Calculated properties

wurtzite AlN with 16.7% Ca and 16.7% Zr on the cation sublattice, stress-free, one quasi-random Al32Ca8Zr8N48 cell, uniform polarization reversal through the layered hexagonal structure
functional: r2SCAN meta-GGA
remark: the same calculation in r2SCAN+rVV10 missed its lab check; real films switch at far lower fields
intrinsic Ec from the steepest slope of the path (forward): 21.7 MV/cm
intrinsic switching field from the maximum slope of the energy path, backward: 20.7 MV/cm

reaction [Mn(NH2OH)(H2O)5]²⁺ ⇌ [Mn(NH2OH)(OH)(H2O)4]⁺ + H⁺ in aqueous solution, ligand, in any protonation state: hydroxylamine
functional: PBE0-D3(BJ)/SMD//B3LYP-D4 with 12 explicit outer waters
remark: the same calculation in ωB97M-V/SMD missed its lab check; the method's mean absolute error on like measurements is 2.2 log units
acid ionization constant (pK_a) at 25 °C: 6.9

Cu2O(100) model of Cu native oxide with 5.6 bridging OH nm⁻² compared with amorphous SiO2 with 4.1 OH nm⁻², initial uptake of tricarbonyl(1,3-cyclohexadiene)ruthenium with no inhibitor, precursor at 10 Pa
functional: transition-state theory on r2SCAN+rVV10 (no better than guessing on published processes)
remark: this method missed its lab check on sticking probabilities; first steps on ideal surfaces, not a film's selectivity; one patch of a glass that a learned potential made; the limits are for a further step that takes 1 s or no time; the slab has a lower form; this approach missed its lab check on selectivity; uptake on SiO2 may be too low
lower limit of log10 of the uptake rate on oxidized Cu over that on SiO2 at 150 °C: -6.2
lower limit of log10 of the uptake rate on oxidized Cu over that on SiO2 at 250 °C: -4.5
lower limit of log10 of the uptake rate on oxidized Cu over that on SiO2 at 350 °C: -3.6
upper bound of the log10 uptake-rate ratio of oxidised Cu to SiO2 at 150 °C: 1.6
upper bound of the log10 uptake-rate ratio of oxidised Cu to SiO2 at 250 °C: 4.1
upper bound of the log10 uptake-rate ratio of oxidised Cu to SiO2 at 350 °C: 3.5

amorphous indium gallium oxide with an atomic In:Ga ratio of 1:2, O atom (bonded to 4 Ga; 2.42 Å from the defect) at interstitial H (charge -1; as H on metal; nearest metals Ga at 1.5 Å, Ga at 2.1 Å, In at 2.8 Å, Ga at 2.8 Å and In at 2.9 Å)
functional: r2SCAN meta-GGA
remark: not checked against measurements; a learned potential made the glass; usually not the lowest form at this charge; without the cell's charged background, about 0.2 eV higher per unit of positive charge; with the core hole its sign may differ
initial-state O 1s core-level binding energy shift relative to the O average in the defect-free film: -0.23 eV
initial-state O 1s core-level binding energy shift relative to the same atom in the defect-free structure: -0.18 eV

Si–Si bond rupture in aqueous medium with HF2⁻ as the etching species (silicon represented by the cluster Si(SiH3)(OH)2–SiH3), 3 further explicit waters, etchant at 1 mol/L, associative path
functional: ωB97M-V/SMD//B3LYP-D4
remark: this method missed its lab check
Gibbs free energy barrier at 25 °C (largest rise from the reactants or any preceding minimum): 46.8 kJ/mol
log10 of the pseudo-first-order Eyring rate constant per bond in s⁻¹ at 25 °C and 1 mol/L etchant: 4.6
common logarithm of the per-bond second-order rate constant k2 in L mol⁻¹ s⁻¹ (Eyring theory, 25 °C, infinite dilution): 4.6

W-for-Al substitution at the Σ5 (310)[001] symmetric tilt grain boundary in RhAl of CsCl type, substituting on the most open Al site, one solute atom per 0.84 nm²
functional: r2SCAN meta-GGA
remark: not checked against measurements
bulk-to-segregation-site energy difference for the solute, substitutional in bulk RhAl as reference (negative = exothermic segregation): -1.47 eV

AuAl2 (gold dialuminide) in Fm-3m, no. 225, antisite Al on the Au sublattice (Al_Au)
functional: r2SCAN meta-GGA
relaxation volume in a 96-site supercell: 2.8 Å3
Bader net charge of the aluminum atom in the antisite defect: -1.59 e

single nitrogen vacancy near the interface of fully strained Al0.25Ga0.75N on (0001)-oriented GaN, 6.2 Å into the GaN from interface 2, the N face, (000-1), of GaN against Al0.25Ga0.75N, at a site bonded to 4 Ga
functional: HSE06 hybrid DFT
remark: one site in one model; this method missed its lab check
Hubbard U of the defect level, U_eff, with q = +2 as the middle charge state: -0.10 eV
Hubbard U of the defect level, U_eff, with q = +1 as the middle charge state: 2.70 eV
Hubbard U of the defect level, U_eff, with q = 0 as the middle charge state: 0.06 eV